Calculations on a C dangling bond (three Si back bonds) near the interface of SiO2 with the polar faces of 4H-SiC (0.8 Å into the 4H-SiC from interface 2, the C face, (000-1), of 4H-SiC against SiO2, total charge -1, reaction: C-H + H in a bond of the channel → bare C + H2) with r2SCAN meta-GGA (remark: one path at one site in one model; the bonds that change differ from those named; an end point may not be fully relaxed; the reactants have a lower arrangement; the same calculation in HSE06 missed its lab check) yield an energy of the initial state relative to the neutral dangling bond alone, H2 in the gas and an electron at the conduction edge of 4H-SiC of 1.17 eV.